DFT results

## FePtPdNi in Pmmm, -1% uniaxial strain along [001]
EAM (force field) results
total energy per atom referenced to zero strain: 0.360 meV per atom
stress along the uniaxial loading direction (positive for tension): -0.881 GPa

## 15R-ZnS
r²SCAN results
total energy with respect to the P63mc structure: 0.35 meV per atom